Compound & Symmetry & System & lab value & Theory & Calculated band gap E$_{g}$ [eV] \\
\hline
BiSb$_{3}$SeTe$_{5}$ & Pm & - & - & B1WC & 0.52 \\
SnHfGe2 & P3m1 & - & - & mTASK & 0.49 \\
ZrV$_{2}$N$_{3}$ (zirconium vanadium nitride) & P4/mmm & - & - & r2SCAN & 0.00 \\
ZnCdO2 & I-42d & at 12 GPa & - & GW (G0W0@r2SCAN) & 1.22 \\
ScIn$_{2}$AlN$_{4}$ (scandium indium aluminum nitride) & R$\bar{3}$m & +3.6% biaxial strain in the (0001) plane, other dimensions held & - & vdW-DF-cx & 1.05 \\
B19 VPt & Pmma & -1.6% uniaxial strain along [010] & - & HSE06 & 0.00 \\
AlSb (aluminum antimonide) & - & - & band gap = 1.62 eV (zincblende) & LDA & 1.17 \\
Bi$_{3}$SbS$_{4}$Te$_{2}$ & Pm & - & - & optB86b-vdW & 0.94 \\